First-principles data

r2SCAN+rVV10 predicts that Cd3BeSe4 (P-43m) has a calculated density of 5.47 g/cc, a formation energy with respect to competing phases of 37 meV atom⁻¹ and a cohesive energy (E_coh) of 3.07 eV atom⁻¹.
r2SCAN+rVV10 gives Y3Co2Al3H (Amm2, no. 38) a formation enthalpy of -0.33 eV atom⁻¹.
r²SCAN gives Ag8In8AsTe7S7At (P1, no. 1) a calculated density of 5.61 g/cc and a formation energy with respect to competing phases of 47 meV atom⁻¹.
HSE gives YAg4Sc3S8 (P3m1, no. 156) a bandgap calculated with spin–orbit coupling (SOC) of 2.59 eV.
r²SCAN predicts that Na3Ti3Mo4Si4N16 (P-3m1) has a calculated density of 4.88 g/cc, a cohesive energy (E_coh) of 5.58 eV atom⁻¹ and a density of states at the Fermi level of 0.17 per eV per atom.
r²SCAN predicts that CoNi3Pt2 (P2/c, no. 13) has an elastic shear modulus of 92 GPa and a Young's modulus of elasticity of 242 GPa.
r²SCAN gives Pd4S (tetrapalladium sulfide) (P-42_1c, no. 114) a volume per atom of 14.9 Å^3/atom.
r2SCAN+rVV10 gives the (210) surface of CsNaMoO4 (F-43m) (remark: perhaps lowered by a distortion) a surface formation energy of 0.25 J/m^2.
r²SCAN gives La2Mo3O12 (lanthanum(III) molybdate) (C2/c, no. 15) an electronic dielectric permittivity εel (r2SCAN meta-GGA) of 3.83.
r²SCAN gives Mg2As2O7 (C2/c) a calculated density of 3.96 g/cc, a formation energy with respect to competing phases of -4 meV atom⁻¹ and a cohesive energy (E_coh) of 4.69 eV atom⁻¹. As measured, Mg2As2O7 (thortveitite type, C2/m) has a density of 4.004 g/cm³ (X-ray density).
r²SCAN predicts that KCu3Cr6O12 (P-62m, no. 189) has a calculated density of 4.50 g/cc, a formation energy with respect to competing phases of 41 meV atom⁻¹, a cohesive energy (E_coh) of 5.04 eV atom⁻¹ and a density of states at the Fermi level of 0.54 per eV per atom.
HSE gives GdBi11O12(CO3)(SO3)5 (P1, no. 1) a calculated electronic band gap of 3.77 eV.
r²SCAN gives KAg2VS4 (I-42m) a calculated density of 3.84 g/cc, a formation energy with respect to competing phases of 20 meV atom⁻¹ and a cohesive energy (E_coh) of 3.67 eV atom⁻¹.
r2SCAN+U gives Al3MoO6 (R-3, no. 148) a maximum on-site magnetic moment of 1.58 Bohr magnetons, a magnetic polarization J of 0.00 T and an E(lowest non-FM order) − E(FM) of -679 meV per magnetic atom.
r²SCAN gives Ga16Al15Si2As31 (P1, no. 1) a formation enthalpy of -0.50 eV atom⁻¹.
r²SCAN gives Ta4Ni17Te4 (P4mm, no. 99) a formation enthalpy of -0.27 eV atom⁻¹.